Computed values

hafnon (HfSiO4), F dopant on an O site paired with a Ti dopant on a Hf site, charge -1, spin 1, about Cs symmetry, nucleus: Si with 4 O at 1.61 to 1.64 Å, 3.61 Å from the atom with the most spin by HSE06 → net spin within the atom's Voronoi cell 0.003 electrons, site-projected net spin of p character (PAW sphere) 0.001 electrons, d-orbital spin population in the atom's PAW sphere 0.001 electrons
aqueous-phase reaction of OH⁻ with Ge(GeH3)(OH)2-GeH3 (Ge cluster model) that breaks the Ge-Ge bond, with 2 extra explicit water molecules and 1 M etchant, via an associative route by r2SCAN-D4/SMD//B3LYP-D4 (remark: this method missed its lab check) → free energy of the pre-reaction complex with respect to the isolated reactants at 25 °C -9.1 kJ mol⁻¹, Gibbs free energy of the first transition state (Ge-O bond formation) relative to the separated reactants at 25 °C 24.0 kJ mol⁻¹, free energy of intermediate 1 (adduct) at 25 °C with respect to the separated reactants 15.3 kJ mol⁻¹, G(TS2) − G(separated reactants) for the Ge–Ge bond-breaking step at 25 °C 40.8 kJ mol⁻¹, G_rel of intermediate 2 after bond scission and attachment of a new group to the center (25 °C, reference: separated reactants) 37.0 kJ mol⁻¹, relative Gibbs energy of the third transition state (hydrogen transfer, 25 °C, separated reactants = 0) 42.7 kJ mol⁻¹
β-Si3N4 (space group P63/m), interstitial Na, charge +1, no free-carrier scattering, 1e20 defects/cm³ by PBEsol (partly with r2SCAN force constants) + T-matrix and Boltzmann transport (remark: the same calculation in r2SCAN missed its lab check on dopants that give free carriers; the defect's scattering is probably a little low; this method makes the pure crystal's conductivity far too high; rough, as an atom is too loosely held to be harmonic) → in-plane (⊥ c) lattice thermal conductivity at room temperature 84.7 W m⁻¹ K⁻¹, κL ∥ c at room temperature 197 W m⁻¹ K⁻¹
gaseous Nb(SiH2Cl)CpCl(CO)3 by ωB97X-D3(BJ) → μ 7.00 D